Calculated properties

[r2SCAN+rVV10] free-standing (001) slab of tetragonal (P42/nmc) ZrO2 with 6 cation layers, indexed on a 3.6 × 3.6 × 5.2 Å cell, with 1 × (3 O replaced by 2 N) on each face per 26 Å² cell (remark: not checked against measurements; the bare film is only metastable; it may have no barrier to the lower form; only metastable): oxygen-to-nitrogen exchange reaction energy of the bare film with NH3, evolving H2O, per 3 O replaced by 2 N (negative when favoured) = 6.398 eV, ionisation potential shift relative to the clean slab (measured from the bulk valence band maximum, averaged over the two faces) = -1.98 eV